DFT results

amorphous In-Ga mixed oxide with a molar In-to-Ga ratio of 3:1, In atom (bonded to 5 O; to 4 O without the defect; 3.62 Å from the defect) at interstitial H (charge -1; as H on metal; nearest metals Ga at 1.6 Å, In at 2.3 Å, In at 3.0 Å, Ga at 3.4 Å and In at 3.5 Å) by DFT-r2SCAN (remark: such values missed their lab check, which had only other elements; a learned potential made the glass; usually not the lowest form at this charge; includes a lasting rearrangement of the glass) -> ¹¹⁵In NMR quadrupolar coupling parameter C_Q -252 MHz, EFG tensor asymmetry 0.83
amorphous In-Ga oxide (In:Ga = 1:1), In atom (bonded to 5 O; to 6 O without the defect; 2.25 Å from the defect) at an O vacancy (charge 0; the missing O was bonded to 2 In and 1 Ga; nearest metals Ga at 1.6 Å, In at 2.0 Å, In at 2.3 Å, In at 3.6 Å and In at 3.7 Å) by DFT-r2SCAN (remark: such values missed their lab check, which had only other elements; a learned potential made the glass) -> ¹¹⁵In NMR quadrupolar coupling parameter C_Q -322 MHz, EFG tensor asymmetry 0.69
amorphous indium gallium zinc oxide with an atomic ratio of In:Ga:Zn = 4:1:1, In atom (bonded to 5 O; 3.11 Å from the defect) at an O vacancy holding two H (charge +2; as one H on metal and a hydroxyl; the missing O was bonded to 3 In; nearest metals In at 2.1 Å, In at 2.1 Å, In at 2.2 Å, In at 3.0 Å and In at 3.5 Å) by HSE06 on r²SCAN geometries (remark: such values missed their lab check, which had only other elements; a learned potential made the glass; the structure isn't a minimum in HSE06) -> ¹¹⁵In NMR quadrupolar coupling parameter C_Q -291 MHz
amorphous In-Ga-Zn oxide (In:Ga:Zn = 3:2:1), In atom (bonded to 6 O; 3.46 Å from the defect) at an O vacancy holding two H (charge +2; as one H on metal and a hydroxyl; the missing O was bonded to 2 In and 1 Ga; nearest metals In at 2.0 Å, In at 2.1 Å, Ga at 2.8 Å, Ga at 3.0 Å and Ga at 3.4 Å) by DFT-r2SCAN (remark: such values missed their lab check, which had only other elements; a learned potential made the glass) -> ¹¹⁵In NMR quadrupolar coupling parameter C_Q -226 MHz, EFG tensor asymmetry 0.67
amorphous indium gallium zinc oxide with an atomic ratio of In:Ga:Zn = 3:1:1, In atom (bonded to 6 O at 2.08 to 2.65 Å), sample 6, generated by quenching, no defect introduced by r²SCAN with semicore states (remark: such values missed their lab check, which had only other elements; a learned potential made the glass) -> ¹¹⁵In NMR quadrupolar coupling parameter C_Q -276 MHz
amorphous In-Ga mixed oxide with a molar In-to-Ga ratio of 2:1, In atom (bonded to 5 O; to 6 O without the defect; 3.88 Å from the defect) at an O vacancy holding one H (charge +1; as H on metal; the missing O was bonded to 2 In and 2 Ga; nearest metals Ga at 2.0 Å, In at 2.0 Å, In at 2.2 Å, Ga at 2.5 Å and Ga at 3.7 Å) by DFT-r2SCAN (remark: such values missed their lab check, which had only other elements; a learned potential made the glass) -> ¹¹⁵In NMR quadrupolar coupling parameter C_Q 343 MHz, EFG tensor asymmetry 0.42
amorphous In-Zn oxide (In:Zn = 2:1), In atom (bonded to 6 O; to 5 O without the defect; 2.86 Å from the defect) at an O vacancy holding two H (charge +2; as one H on metal and a hydroxyl; the missing O was bonded to 4 In; nearest metals In at 1.9 Å, In at 2.4 Å, In at 2.5 Å, In at 2.9 Å and Zn at 3.5 Å) by HSE06 on r²SCAN geometries (remark: such values missed their lab check, which had only other elements; a learned potential made the glass) -> ¹¹⁵In NMR quadrupolar coupling parameter C_Q 395 MHz
amorphous indium gallium zinc oxide with an atomic ratio of In:Ga:Zn = 10:1:1, In atom (bonded to 6 O; 3.33 Å from the defect) at an O vacancy with one H 2.5 Å away (charge -1; as H on metal; the missing O was bonded to 3 In and 1 Ga; the metals nearest to the vacant site are Ga at 1.6 Å, In at 2.1 Å, In at 2.2 Å, In at 2.4 Å and In at 3.6 Å) by DFT-r2SCAN (remark: such values missed their lab check, which had only other elements; a learned potential made the glass; the structure isn't a minimum in HSE06; metals trap two of the electrons, and in HSE06 such forms are almost never as stable as charge +1) -> ¹¹⁵In NMR quadrupolar coupling parameter C_Q -381 MHz, EFG tensor asymmetry 0.35
amorphous In-Zn mixed oxide with a molar In-to-Zn ratio of 5:1, In atom (bonded to 6 O; 3.35 Å from the defect) at an O vacancy holding two H (charge 0; as two H on metals; the missing O was bonded to 3 In; nearest metals In at 2.0 Å, In at 2.3 Å, In at 2.5 Å, Zn at 2.9 Å and In at 3.4 Å) by DFT-r2SCAN (remark: such values missed their lab check, which had only other elements; a learned potential made the glass) -> ¹¹⁵In NMR quadrupolar coupling parameter C_Q -158 MHz, EFG tensor asymmetry 0.61
amorphous In2O3, In atom (bonded to 6 O; 2.88 Å from the defect) at interstitial H (charge -1; as a hydroxyl; nearest metals In at 2.6 Å, In at 2.7 Å, In at 2.7 Å, In at 2.8 Å and In at 2.9 Å) by HSE06 on r²SCAN geometries (remark: such values missed their lab check, which had only other elements; a learned potential made the glass; it may ionize in a larger cell; metals trap two of the electrons, and in HSE06 such forms are almost never as stable as charge +1; includes a lasting rearrangement of the glass) -> ¹¹⁵In NMR quadrupolar coupling parameter C_Q -189 MHz
amorphous indium gallium zinc oxide with an atomic ratio of In:Ga:Zn = 5:1:6, In atom (bonded to 6 O; to 5 O without the defect; 2.73 Å from the defect) at interstitial H (charge +1; as a hydroxyl; nearest metals Zn at 2.4 Å, Ga at 2.5 Å, In at 2.7 Å, In at 2.7 Å and In at 3.0 Å) by HSE06 on r²SCAN geometries (remark: such values missed their lab check, which had only other elements; a learned potential made the glass; includes a lasting rearrangement of the glass) -> ¹¹⁵In NMR quadrupolar coupling parameter C_Q -108 MHz
amorphous In-Zn mixed oxide with a molar In-to-Zn ratio of 1:1, In atom (bonded to 5 O; 3.20 Å from the defect) at an O vacancy with one H 2.2 Å away (charge -1; as H on metal; the missing O was bonded to 2 In and 1 Zn; the metals nearest to the vacant site are In at 1.6 Å, In at 1.8 Å, Zn at 2.3 Å, In at 3.2 Å and In at 3.3 Å) by LAK on r²SCAN geometries (remark: such values missed their lab check, which had only other elements; a learned potential made the glass; the structure isn't a minimum in HSE06; it may ionize in a larger cell; metals trap two of the electrons, and in HSE06 such forms are almost never as stable as charge +1) -> ¹¹⁵In NMR quadrupolar coupling parameter C_Q 293 MHz